1. cleavage of the Si–O bond in Si(OSiH₃)₂(CH₃)-OSiH₃, a molecular model of low-k organosilicate glass, by aqueous H₃PO₄, 3 further explicit waters, etchant at 1 mol/L, associative path: ωB97M-V/SMD//B3LYP-D4 (remark: this method missed its lab check) free energy of the adduct intermediate relative to the isolated reactants at 25 °C 78.6 kJ mol⁻¹